With r2SCAN shifted to the HSE06 gap, we obtain for Cm2O2Se (space group P-3m1) a photon energy hν at the 1 per micron onset of direct absorption of 3.46 eV, a computed absorption onset relative to the band gap of 0.57 eV, a photon energy hν at the 10 per micron onset of direct absorption of 3.96 eV, an absorption coefficient at 589 nm from direct transitions of 0.00 per μm and an ideal solar cell efficiency for a 0.5 μm thick absorber with direct absorption only of 1.9 %. Calculations on rhombohedral SrMn(SeO$_4$)$_2$ (space group R$\bar{3}$) with r2SCAN+U shifted to the HSE06 gap yield a photon energy hν at the 1 per micron onset of direct absorption of 4.90 eV, a computed absorption onset relative to the band gap of 0.98 eV, a photon energy hν at the 10 per micron onset of direct absorption of 5.59 eV, an absorption coefficient at 589 nm from direct transitions of 0.00 per μm and an ideal solar cell efficiency for a 0.5 μm thick absorber with direct absorption only of 0.0 %. With r2SCAN+rVV10 shifted to the HSE06 gap, we obtain for rhombohedral CsKGa$_2$Br$_8$ (space group R$\bar{3}$) a photon energy hν at the 1 per micron onset of direct absorption of 4.97 eV, a computed absorption onset relative to the band gap of 0.03 eV, a photon energy hν at the 10 per micron onset of direct absorption of 5.38 eV, an absorption coefficient at 589 nm from direct transitions of 0.00 per μm and an ideal solar cell efficiency for a 0.5 μm thick absorber with direct absorption only of 0.0 %. Calculations on orthorhombic C$_6$H$_4$N$_2$O$_5$ (space group P2$_1$2$_1$2$_1$) with r2SCAN+rVV10 shifted to the HSE06 gap yield a photon energy hν at the 1 per micron onset of direct absorption of 3.13 eV, a computed absorption onset relative to the band gap of 0.00 eV, a photon energy hν at the 10 per micron onset of direct absorption of 3.15 eV, an absorption coefficient at 589 nm from direct transitions of 0.00 per μm and an ideal solar cell efficiency for a 0.5 μm thick absorber with direct absorption only of 3.2 %. Calculations on rhombohedral Na$_3$Ag$_3$MnCl$_8$ (space group R$\bar{3}$m) with r2SCAN+U shifted to the HSE06 gap yield a photon energy hν at the 1 per micron onset of direct absorption of 5.11 eV, a computed absorption onset relative to the band gap of 0.83 eV, a photon energy hν at the 10 per micron onset of direct absorption of 6.09 eV, an absorption coefficient at 589 nm from direct transitions of 0.00 per μm and an ideal solar cell efficiency for a 0.5 μm thick absorber with direct absorption only of 0.0 %. With r2SCAN shifted to the HSE06 gap, we obtain for SrBe(OH)4 (space group I41/acd) a photon energy hν at the 1 per micron onset of direct absorption of 6.23 eV, a computed absorption onset relative to the band gap of 0.05 eV, a photon energy hν at the 10 per micron onset of direct absorption of 7.33 eV, an absorption coefficient at 589 nm from direct transitions of 0.00 per μm and an ideal solar cell efficiency for a 0.5 μm thick absorber with direct absorption only of 0.0 %. Calculations on triclinic C$_{16}$H$_{28}$Cl$_2$F$_6$P$_2$Pd (space group P$\bar{1}$) with r2SCAN+rVV10 shifted to the HSE06 gap yield a photon energy hν at the 1 per micron onset of direct absorption of 4.29 eV, a computed absorption onset relative to the band gap of 0.30 eV, a photon energy hν at the 10 per micron onset of direct absorption of 4.49 eV, an absorption coefficient at 589 nm from direct transitions of 0.00 per μm and an ideal solar cell efficiency for a 0.5 μm thick absorber with direct absorption only of 0.0 %. With r2SCAN+rVV10 shifted to the HSE06 gap, we obtain for triclinic C$_9$H$_{20}$LiN$_3$O$_2$S (space group P$\bar{1}$) a photon energy hν at the 1 per micron onset of direct absorption of 5.25 eV, a computed absorption onset relative to the band gap of 0.04 eV, a photon energy hν at the 10 per micron onset of direct absorption of 6.08 eV, an absorption coefficient at 589 nm from direct transitions of 0.00 per μm and an ideal solar cell efficiency for a 0.5 μm thick absorber with direct absorption only of 0.0 %. Calculations on hexagonal LiClO$_4$·3H$_2$O (space group P6$_3$mc) with r2SCAN+rVV10 shifted to the HSE06 gap yield a photon energy hν at the 1 per micron onset of direct absorption of 8.07 eV, a computed absorption onset relative to the band gap of 0.32 eV, a photon energy hν at the 10 per micron onset of direct absorption of 9.33 eV, an absorption coefficient at 589 nm from direct transitions of 0.00 per μm and an ideal solar cell efficiency for a 0.5 μm thick absorber with direct absorption only of 0.0 %. Calculations on monoclinic Cs$_3$Ce$_2$TbS$_6$ (space group C2/m) with r2SCAN+rVV10 shifted to the HSE06 gap (remark: 4f levels left out) yield a photon energy hν at the 1 per micron onset of direct absorption of 3.05 eV, a computed absorption onset relative to the band gap of 0.19 eV, a photon energy hν at the 10 per micron onset of direct absorption of 5.22 eV, an absorption coefficient at 589 nm from direct transitions of 0.00 per μm and an ideal solar cell efficiency for a 0.5 μm thick absorber with direct absorption only of 3.9 %. Calculations on KTl2UI6 (space group R3) with r2SCAN+U shifted to the HSE06 gap yield a photon energy hν at the 1 per micron onset of direct absorption of 3.04 eV, a computed absorption onset relative to the band gap of 0.06 eV, a photon energy hν at the 10 per micron onset of direct absorption of 3.30 eV, an absorption coefficient at 589 nm from direct transitions of 0.00 per μm and an ideal solar cell efficiency for a 0.5 μm thick absorber with direct absorption only of 3.4 %. With r2SCAN+rVV10 shifted to the HSE06 gap, we obtain for KNa2AgCl4 (space group Cmcm) a photon energy hν at the 1 per micron onset of direct absorption of 4.74 eV, a computed absorption onset relative to the band gap of 0.07 eV, a photon energy hν at the 10 per micron onset of direct absorption of 7.11 eV, an absorption coefficient at 589 nm from direct transitions of 0.00 per μm and an ideal solar cell efficiency for a 0.5 μm thick absorber with direct absorption only of 0.0 %. Calculations on tetragonal aluminum thiophosphate (space group I$\bar{4}$) with r2SCAN shifted to the HSE06 gap yield a photon energy hν at the 1 per micron onset of direct absorption of 4.05 eV, a computed absorption onset relative to the band gap of 0.55 eV, a photon energy hν at the 10 per micron onset of direct absorption of 4.93 eV, an absorption coefficient at 589 nm from direct transitions of 0.00 per μm and an ideal solar cell efficiency for a 0.5 μm thick absorber with direct absorption only of 0.1 %. Calculations on Y2ScAlO6 (space group P21/c) with r2SCAN shifted to the HSE06 gap yield a photon energy hν at the 1 per micron onset of direct absorption of 6.51 eV, a computed absorption onset relative to the band gap of 0.21 eV, a photon energy hν at the 10 per micron onset of direct absorption of 6.93 eV, an absorption coefficient at 589 nm from direct transitions of 0.00 per μm and an ideal solar cell efficiency for a 0.5 μm thick absorber with direct absorption only of 0.0 %. With r2SCAN+U shifted to the HSE06 gap, we obtain for tetragonal Mg$_{30}$CrVO$_{32}$ (space group P4/mmm) a photon energy hν at the 1 per micron onset of direct absorption of 5.31 eV, a computed absorption onset relative to the band gap of 2.46 eV, a photon energy hν at the 10 per micron onset of direct absorption of 7.23 eV, an absorption coefficient at 589 nm from direct transitions of 0.00 per μm and an ideal solar cell efficiency for a 0.5 μm thick absorber with direct absorption only of 0.1 %. Calculations on monoclinic CsKAgBr$_3$ (space group P2$_1$/m) with r2SCAN+rVV10 shifted to the HSE06 gap yield a photon energy hν at the 1 per micron onset of direct absorption of 3.91 eV, a computed absorption onset relative to the band gap of 0.03 eV, a photon energy hν at the 10 per micron onset of direct absorption of 4.23 eV, an absorption coefficient at 589 nm from direct transitions of 0.00 per μm and an ideal solar cell efficiency for a 0.5 μm thick absorber with direct absorption only of 0.1 %. With r2SCAN+rVV10 shifted to the HSE06 gap, we obtain for monoclinic NaLiInBr$_3$ (space group P2$_1$/m) a photon energy hν at the 1 per micron onset of direct absorption of 3.83 eV, a computed absorption onset relative to the band gap of 0.08 eV, a photon energy hν at the 10 per micron onset of direct absorption of 4.39 eV, an absorption coefficient at 589 nm from direct transitions of 0.00 per μm and an ideal solar cell efficiency for a 0.5 μm thick absorber with direct absorption only of 0.2 %. With r2SCAN+rVV10 shifted to the HSE06 gap, we obtain for monoclinic LuTiO$_3$I (space group C2/m) a photon energy hν at the 1 per micron onset of direct absorption of 3.26 eV, a computed absorption onset relative to the band gap of 0.42 eV, a photon energy hν at the 10 per micron onset of direct absorption of 4.70 eV, an absorption coefficient at 589 nm from direct transitions of 0.00 per μm and an ideal solar cell efficiency for a 0.5 μm thick absorber with direct absorption only of 2.7 %. With r2SCAN+rVV10 shifted to the HSE06 gap, we obtain for trigonal Sr$_2$CaS$_3$ (space group P$\bar{3}$m1) a photon energy hν at the 1 per micron onset of direct absorption of 4.04 eV, a computed absorption onset relative to the band gap of 0.65 eV, a photon energy hν at the 10 per micron onset of direct absorption of 4.16 eV, an absorption coefficient at 589 nm from direct transitions of 0.00 per μm and an ideal solar cell efficiency for a 0.5 μm thick absorber with direct absorption only of 0.0 %. With r2SCAN+rVV10 shifted to the HSE06 gap, we obtain for orthorhombic C$_5$HF$_4$N (space group Pnma) a photon energy hν at the 1 per micron onset of direct absorption of 4.99 eV, a computed absorption onset relative to the band gap of 0.10 eV, a photon energy hν at the 10 per micron onset of direct absorption of 5.05 eV, an absorption coefficient at 589 nm from direct transitions of 0.00 per μm and an ideal solar cell efficiency for a 0.5 μm thick absorber with direct absorption only of 0.0 %. Calculations on trigonal NaBe$_2$In$_3$F$_8$ (space group P$\bar{3}$m1) with r2SCAN shifted to the HSE06 gap yield a photon energy hν at the 1 per micron onset of direct absorption of 4.06 eV, a computed absorption onset relative to the band gap of 0.18 eV, a photon energy hν at the 10 per micron onset of direct absorption of 4.20 eV, an absorption coefficient at 589 nm from direct transitions of 0.00 per μm and an ideal solar cell efficiency for a 0.5 μm thick absorber with direct absorption only of 0.0 %. With r2SCAN+rVV10 shifted to the HSE06 gap, we obtain for rhombohedral Rb$_6$PbCl$_8$ (space group R$\bar{3}$) a photon energy hν at the 1 per micron onset of direct absorption of 5.51 eV, a computed absorption onset relative to the band gap of 0.04 eV, a photon energy hν at the 10 per micron onset of direct absorption of 5.52 eV, an absorption coefficient at 589 nm from direct transitions of 0.00 per μm and an ideal solar cell efficiency for a 0.5 μm thick absorber with direct absorption only of 0.0 %. Calculations on triclinic C$_{22}$H$_{24}$N$_2$O$_{18}$ (space group P$\bar{1}$) with r2SCAN+rVV10 shifted to the HSE06 gap yield a photon energy hν at the 1 per micron onset of direct absorption of 4.15 eV, a computed absorption onset relative to the band gap of 0.00 eV, a photon energy hν at the 10 per micron onset of direct absorption of 4.17 eV, an absorption coefficient at 589 nm from direct transitions of 0.00 per μm and an ideal solar cell efficiency for a 0.5 μm thick absorber with direct absorption only of 0.0 %. With r2SCAN shifted to the HSE06 gap, we obtain for orthorhombic Cs$_2$SeOF$_4$ (space group Cmcm) a photon energy hν at the 1 per micron onset of direct absorption of 6.79 eV, a computed absorption onset relative to the band gap of 0.06 eV, a photon energy hν at the 10 per micron onset of direct absorption of 6.84 eV, an absorption coefficient at 589 nm from direct transitions of 0.00 per μm and an ideal solar cell efficiency for a 0.5 μm thick absorber with direct absorption only of 0.0 %. With r2SCAN shifted to the HSE06 gap, we obtain for monoclinic NaBS$_4$O$_{14}$ (space group P2$_1$/c) a photon energy hν at the 1 per micron onset of direct absorption of 8.46 eV, a computed absorption onset relative to the band gap of 0.59 eV, a photon energy hν at the 10 per micron onset of direct absorption of 9.03 eV, an absorption coefficient at 589 nm from direct transitions of 0.00 per μm and an ideal solar cell efficiency for a 0.5 μm thick absorber with direct absorption only of 0.0 %. Calculations on monoclinic CsHgAsS$_3$ (space group P2$_1$/c) with r2SCAN+rVV10 shifted to the HSE06 gap yield a photon energy hν at the 1 per micron onset of direct absorption of 2.92 eV, a computed absorption onset relative to the band gap of 0.06 eV, a photon energy hν at the 10 per micron onset of direct absorption of 3.34 eV, an absorption coefficient at 589 nm from direct transitions of 0.00 per μm and an ideal solar cell efficiency for a 0.5 μm thick absorber with direct absorption only of 5.5 %. With r2SCAN shifted to the HSE06 gap, we obtain for monoclinic Ba$_3$B$_{10}$O$_{17}$Br$_2$ (space group C2/c) a photon energy hν at the 1 per micron onset of direct absorption of 6.02 eV, a computed absorption onset relative to the band gap of 0.17 eV, a photon energy hν at the 10 per micron onset of direct absorption of 6.75 eV, an absorption coefficient at 589 nm from direct transitions of 0.00 per μm and an ideal solar cell efficiency for a 0.5 μm thick absorber with direct absorption only of 0.0 %. With r2SCAN+rVV10 shifted to the HSE06 gap, we obtain for monoclinic BiMo$_2$O$_7$(O$_3$) (space group P2$_1$/m) a photon energy hν at the 1 per micron onset of direct absorption of 4.03 eV, a computed absorption onset relative to the band gap of 0.82 eV, a photon energy hν at the 10 per micron onset of direct absorption of 4.07 eV, an absorption coefficient at 589 nm from direct transitions of 0.00 per μm and an ideal solar cell efficiency for a 0.5 μm thick absorber with direct absorption only of 0.3 %. With r2SCAN+rVV10 shifted to the HSE06 gap, we obtain for Na3AsBr6 (space group P21/c) a photon energy hν at the 1 per micron onset of direct absorption of 3.85 eV, a computed absorption onset relative to the band gap of 0.12 eV, a photon energy hν at the 10 per micron onset of direct absorption of 3.90 eV, an absorption coefficient at 589 nm from direct transitions of 0.00 per μm and an ideal solar cell efficiency for a 0.5 μm thick absorber with direct absorption only of 0.2 %. Calculations on monoclinic aminophenazone (space group P2$_1$) with r2SCAN+rVV10 shifted to the HSE06 gap yield a photon energy hν at the 1 per micron onset of direct absorption of 4.79 eV, a computed absorption onset relative to the band gap of 0.11 eV, a photon energy hν at the 10 per micron onset of direct absorption of 4.83 eV, an absorption coefficient at 589 nm from direct transitions of 0.00 per μm and an ideal solar cell efficiency for a 0.5 μm thick absorber with direct absorption only of 0.0 %. With r2SCAN shifted to the HSE06 gap, we obtain for rhombohedral RbHoO$_2$ (space group R$\bar{3}$m) (remark: 4f levels left out) a photon energy hν at the 1 per micron onset of direct absorption of 5.32 eV, a computed absorption onset relative to the band gap of 0.21 eV, a photon energy hν at the 10 per micron onset of direct absorption of 5.62 eV, an absorption coefficient at 589 nm from direct transitions of 0.00 per μm and an ideal solar cell efficiency for a 0.5 μm thick absorber with direct absorption only of 0.0 %. Calculations on Bi2Cu(SeO3)4 (space group P21/c) with r2SCAN shifted to the HSE06 gap yield a photon energy hν at the 1 per micron onset of direct absorption of 3.91 eV, a computed absorption onset relative to the band gap of 0.05 eV, a photon energy hν at the 10 per micron onset of direct absorption of 5.76 eV, an absorption coefficient at 589 nm from direct transitions of 0.00 per μm and an ideal solar cell efficiency for a 0.5 μm thick absorber with direct absorption only of 0.0 %.